{"compound": "BeP2", "space_group": "P2_1/c, no. 14", "system": "at a temperature of 300 K", "method": "r2SCAN", "cubic anharmonicity of the forces at classical thermal amplitudes as a percentage of the harmonic term": 14, "percent of heat-carrying phonon scattering due to four-phonon processes": 4, "tunnelling contribution as a percentage of thermal conductivity": 0.00}
{"compound": "HoMoO4F", "space_group": "P2_1/c, no. 14", "method": "r2SCAN", "F_vib including zero-point energy at 50 K [meV/atom]": 67, "F_vib including zero-point energy at 100 K [meV/atom]": 65, "F_vib including zero-point energy at 200 K [meV/atom]": 54, "F_vib including zero-point energy at 298 K [meV/atom]": 35, "F_vib including zero-point energy at 600 K [meV/atom]": -58, "F_vib including zero-point energy at 1000 K [meV/atom]": -237}
{"compound": "ZnBeSi2N4", "space_group": "I-4, no. 82", "method": "r2SCAN", "computed band gap E_g [eV]": 4.04}
{"compound": "AgGaO2", "space_group": "I-42d, no. 122", "method": "r2SCAN", "elastic modulus c11 [GPa]": 148, "elastic modulus c12 [GPa]": 126, "elastic modulus c13 [GPa]": 104, "elastic modulus c33 [GPa]": 112, "elastic modulus c44 [GPa]": 8.3, "elastic modulus c66 [GPa]": 36.8}